DFT results

With TASK, we obtain for Pb4HgS3Se2 (I4/mmm) an orientationally averaged effective hole mass (harmonic average) of 0.239 m0.
With r2SCAN meta-GGA, we obtain for Sr12Si3GeO4 (Pm, No. 6) an orientationally averaged effective hole mass (harmonic average) of 0.205 m0.
Calculations on AlCuS2 (R-3m, No. 166) with revTPSS yield an orientationally averaged effective hole mass (harmonic average) of 0.748 m0. Experiment gives AlCuS2 (I-42d) a hole mass of 1.1 m_e (single crystal, heavy holes, topmost valence band V1, from exciton translation mass 1.0-1.3, exciton reflectivity analysis).
Calculations on Cd2Pb2SSe2Te (Amm2, No. 38) with DFT (PBEsol) yield an orientationally averaged effective hole mass (harmonic average) of 0.562 m0.
Calculations on Mo3SSe5 (Cm, No. 8) ((001)-plane biaxial strain: -0.75%) with rev-vdW-DF2 yield an orientationally averaged effective hole mass (harmonic average) of 0.924 m0, a ΔE vs. the undeformed cell of 1.035 meV/atom and a mean in-plane stress (negative in compression) of -0.960 GPa.
Calculations on BAl6P2As5 (Imm2, No. 44) ((001)-plane biaxial strain: +0.5%) with r2SCAN meta-GGA yield an orientationally averaged effective hole mass (harmonic average) of 0.318 m0, a ΔE vs. the undeformed cell of 0.450 meV/atom and a mean in-plane stress (negative in compression) of 0.684 GPa.
With TASK, we obtain for In2Al3As4Sb (Imm2, No. 44) (in the unit cell of Ga2Al3As4Sb) (remark: doubtful) an orientationally averaged effective hole mass (harmonic average) of 0.386 m0.
Calculations on C7Cl9N (Fdd2) with HSE06+D3(BJ) (remark: doubtful) yield an orientationally averaged effective hole mass (harmonic average) of 2.414 m0.
With DFT (PBEsol), we obtain for InSeF (C2/m, No. 12) an orientationally averaged effective hole mass (harmonic average) of 0.675 m0.
With DFT-LDA, we obtain for NaAlTe2 (P-3m1) an orientationally averaged effective hole mass (harmonic average) of 0.355 m0, a Hill-averaged shear modulus G_H of 22.97 GPa, a VRH Young's modulus of 58.04 GPa, a second-order elastic constant C11 of 85.90 GPa and a second-order elastic constant C12 of 31.53 GPa.
Calculations on CdGa2S2Se2 (P1, No. 1) with DFT (PBEsol) (remark: doubtful) yield an orientationally averaged effective hole mass (harmonic average) of 0.384 m0.
Calculations on Ba4GeBr10 (I4/m, No. 87) with r2SCAN meta-GGA (remark: doubtful) yield an orientationally averaged effective hole mass (harmonic average) of 1.010 m0.
With SOGGA11, we obtain for Al3As2Sb (P31m) an orientationally averaged effective hole mass (harmonic average) of 0.270 m0.
With r²SCAN+D3(BJ), we obtain for BiHBrI (P3m1, No. 156) an orientationally averaged effective hole mass (harmonic average) of 0.174 m0.
With rVV10, we obtain for C6H12O6Re2S2 (P-1) (at 8 GPa) (remark: doubtful) an orientationally averaged effective hole mass (harmonic average) of 3.670 m0.
Calculations on InAl3As2P2 (P3m1, No. 156) with DFT-LDA yield an orientationally averaged effective hole mass (harmonic average) of 0.300 m0.
With AM05, we obtain for Pb3Ti2SnO9 (Cm, No. 8) (-3% [001] uniaxial strain) an orientationally averaged effective hole mass (harmonic average) of 0.627 m0.
Calculations on LiTiRhGe (F-43m, No. 216) (in the unit cell of LiHfRhGe) with TASK yield an orientationally averaged effective hole mass (harmonic average) of 0.719 m0.
Calculations on GdCuF6 (R-3m, No. 166) (in the unit cell of LaCuF6) with PBEsol+SOC (remark: doubtful) yield an orientationally averaged effective hole mass (harmonic average) of 1.469 m0.
With HSE06 hybrid DFT, we obtain for YSc3O6 (R-3) (remark: doubtful) an orientationally averaged effective hole mass (harmonic average) of 2.120 m0.
With mBJ, we obtain for Ca2SnSe4 (Cmmm, No. 65) an orientationally averaged effective hole mass (harmonic average) of 0.541 m0 and a median optical transition energy E_med of 5.770 eV.
Calculations on C6H6INO (P21, No. 4) with rVV10 yield an orientationally averaged effective hole mass (harmonic average) of 1.569 m0.
Calculations on MgZn4O5 (Immm) (+1% biaxial strain in the (001) plane) with r2SCAN meta-GGA (remark: doubtful) yield an orientationally averaged effective hole mass (harmonic average) of 0.902 m0.
With HSE06+D3(BJ), we obtain for C14H10In2Cl4O4 (P-1, No. 2) (remark: doubtful) an orientationally averaged effective hole mass (harmonic average) of 5.202 m0.